Simulation summary

crystal & space group & system & theory & remark & result & experiment \\
\hline
Ca$_{2}$AlNbO$_{6}$ & I4/m, #87 & - & SevenNet-l3i5 (machine-learned potential) & without LO-TO splitting & highest zone-center phonon frequency 817 cm-1 & - \\
SiO$_{2}$ (silicon dioxide) & P2$_{1}$, #4 & at 16 GPa & r2SCAN & - & lowest optical phonon at the zone centre (negative if imaginary) 52.36 cm⁻¹; mean electronic relative permittivity 2.548; long-wavelength refractive index (mean over directions) 1.596 & SiO2 (amorphous) at ambient pressure: refractive index = 1.458 (fibre core); SiO2 (α-quartz, P3121) at ambient pressure: electronic permittivity = 2.4 \\
CsIrTe2 & P63/mmc & - & LDA & - & theoretical smallest direct gap 0.862 eV & - \\
TaNb$_{2}$C & P6$_{3}$/mmc, #194 & - & PBEsol & - & formation energy -0.27 eV/atom & - \\